DFT results

formula & system & theory & remark & result \\
\hline
slab model of the orthorhombic Pca21 Hf$_{0.5}$Zr$_{0.5}$O$_2$ (100) surface (free-standing, 6 cation layers) & polar axis c, Hf and Zr in alternate planes, 1×2 cell, bare, doped with 1 Ti for Hf per 51 Å² cell, dopants in the outermost cation layer at the face with the lower vacuum level before doping & one-shot HSE06 on r2SCAN+rVV10 orbitals and geometries & not checked against measurements & E$_{sol}$ vs. TiO$_2$ (rutile, consumed) and HfO$_2$ (monoclinic, released) -0.717 eV per Ti \\
vacuum-separated ZrO$_2$ (101) slab containing 6 cation planes and constructed from the tetragonal structure (space group P42/nmc) & indexed on a 3.6 × 3.6 × 5.2 Å cell, bare, doped with 1 Ti for Zr per 45 Å² cell, dopants in the middle layers & r2SCAN+rVV10 & not checked against measurements & E$_{sol}$ vs. TiO$_2$ (rutile, consumed) and ZrO$_2$ (monoclinic, released) 0.291 eV per Ti; absolute change on doping in the vacuum-level difference between the two faces 0.02 eV \\
vacuum-separated HfO$_2$ (101) slab containing 6 cation planes and constructed from the tetragonal structure (space group P42/nmc) & indexed on a 3.6 × 3.6 × 5.2 Å cell, bare, doped with 1 Ti for Hf per 45 Å² cell, dopants in the second cation layer & r2SCAN on r2SCAN+rVV10 geometries & not checked against measurements; the doped film is only metastable & E$_{sol}$ vs. TiO$_2$ (rutile, consumed) and HfO$_2$ (monoclinic, released) 0.097 eV per Ti; dopant-induced shift in the vacuum-level step ΔE$_{vac}$ (dopant side minus far side) 0.01 eV \\